Calculated properties

According to DFT-r2SCAN, VLi2KO4 (I-42m) (remark: doubtful) has a directional harmonic mean hole mass ⟨1/mh*⟩⁻¹ of 2.908 m_e.
At the DFT-PBEsol level, HfSn2GeO8 (Cmmm) shows a directional harmonic mean hole mass ⟨1/mh*⟩⁻¹ of 1.641 m_e, a G_Hill of 100.6 GPa, a polycrystalline Young's modulus (Hill) of 259.7 GPa, a Poisson's ratio (Voigt–Reuss–Hill average) of 0.291 and a longitudinal sound speed in the polycrystalline material of 6.791 km/s.
At the HSEsol level, ordered Ca2Sn0.5Ge0.5P2 (Cm) shows a directional harmonic mean hole mass ⟨1/mh*⟩⁻¹ of 0.327 m_e.
According to TASK, AcCsSeS (P2/m) (remark: doubtful) has a directional harmonic mean hole mass ⟨1/mh*⟩⁻¹ of 0.869 m_e.
According to TASK, GaAsO3 (R3m) has a directional harmonic mean hole mass ⟨1/mh*⟩⁻¹ of 1.652 m_e.
At the DFT-r2SCAN level, Ag3SeF (R3) shows a directional harmonic mean hole mass ⟨1/mh*⟩⁻¹ of 0.804 m_e.
According to DFT-r2SCAN, Zr3Pt3GeSi2 (Imm2) has a directional harmonic mean hole mass ⟨1/mh*⟩⁻¹ of 0.421 m_e and a Γ-point frequency of the computational cell's topmost phonon branch of 317.1 cm⁻¹.
According to DFT-PBEsol, Lu2Hf2O5Se2 (I4/mmm) has a directional harmonic mean hole mass ⟨1/mh*⟩⁻¹ of 0.464 m_e, a G_Hill of 54.60 GPa, a polycrystalline Young's modulus (Hill) of 143.9 GPa, an elastic stiffness c11 of 232.2 GPa and an elastic stiffness c12 of 67.44 GPa.
According to DFT-r2SCAN, WCs2O2S2 (C2/c) (remark: doubtful) has a directional harmonic mean hole mass ⟨1/mh*⟩⁻¹ of 2.600 m_e.
At the rMS-RPBEl level, AuSr2P (R3m) shows a directional harmonic mean hole mass ⟨1/mh*⟩⁻¹ of 1.621 m_e and an energy relative to the Fm-3m phase of 10.13 meV per atom.
At the rev-vdW-DF2 level, ZnSr2AsSb (P2_1/m) shows a directional harmonic mean hole mass ⟨1/mh*⟩⁻¹ of 0.122 m_e.
At the r2SCAN+rVV10 level, AuTlI2Br2 (C2/c) shows a directional harmonic mean hole mass ⟨1/mh*⟩⁻¹ of 1.036 m_e, a Γ-point frequency of the computational cell's topmost phonon branch of 217.3 cm⁻¹ and a mixing enthalpy with respect to C2/m AuTlBr4 and C2/m AuTlI4 of -2.172 meV per atom.
At the WC level, SnCdPb2Se4 (R3m) (remark: doubtful: the gap is so narrow that the bands may be inverted) shows a directional harmonic mean hole mass ⟨1/mh*⟩⁻¹ of 0.214 m_e.
At the DFT-r2SCAN level, In2YNaCl6 (R3) (remark: doubtful) shows a directional harmonic mean hole mass ⟨1/mh*⟩⁻¹ of 2.076 m_e.
According to TASK, AlSiSe (R-3m) has a directional harmonic mean hole mass ⟨1/mh*⟩⁻¹ of 0.489 m_e.
At the DFT-r2SCAN level, BiMg4PN6 (Cm) (remark: doubtful) shows a directional harmonic mean hole mass ⟨1/mh*⟩⁻¹ of 1.600 m_e.
At the DFT-r2SCAN level, KRbLaYTe4 (P2/m) shows a directional harmonic mean hole mass ⟨1/mh*⟩⁻¹ of 0.448 m_e, a Γ-point frequency of the computational cell's topmost phonon branch of 163.4 cm⁻¹ and a mixing enthalpy with respect to P2/m Rb2LaYTe4 and P2/m K2LaYTe4 of 7.156 meV per atom.
At the DFT-r2SCAN level, GaAl3As3Bi (Pmm2) (remark: doubtful) shows a directional harmonic mean hole mass ⟨1/mh*⟩⁻¹ of 0.166 m_e.
According to DFT-HSE06, SiGe3N4 (Pm) has a directional harmonic mean hole mass ⟨1/mh*⟩⁻¹ of 0.325 m_e and a mixing enthalpy with respect to Pnnm SiN and Pnnm GeN of 3.680 meV per atom.
According to HLE17, Cs2AsOF5 (I4mm) (remark: doubtful) has a directional harmonic mean hole mass ⟨1/mh*⟩⁻¹ of 5.051 m_e.
According to HLE16, Cs3BS2O (Pm) (remark: doubtful) has a directional harmonic mean hole mass ⟨1/mh*⟩⁻¹ of 9.165 m_e.
At the optPBE-vdW level, Rb2Mg2AsSb (P4mm) shows a directional harmonic mean hole mass ⟨1/mh*⟩⁻¹ of 0.547 m_e, a G_Hill of 14.86 GPa, a polycrystalline Young's modulus (Hill) of 36.89 GPa, an elastic stiffness c11 of 54.83 GPa and an elastic stiffness c12 of 8.69 GPa.
According to r2SCAN+rVV10, ordered Sc0.25In0.25Al0.5N (R-3m) has a directional harmonic mean hole mass ⟨1/mh*⟩⁻¹ of 0.694 m_e.
At the DFT (LDA) level, Cs3RbS2 (P-4m2) shows a directional harmonic mean hole mass ⟨1/mh*⟩⁻¹ of 2.036 m_e.